Computed values

- Ti3SiC2 (space group P63/mmc), (10-10) surface: r²SCAN+rVV10 specific surface energy 2.35 J m-2
- monoclinic Al<sub>4</sub>O<sub>8</sub>Si (space group C2/m): DFT (r2SCAN) r2SCAN-BTE phonon thermal conductivity at 300 K, maximised over all directions 41.48 W/(m K)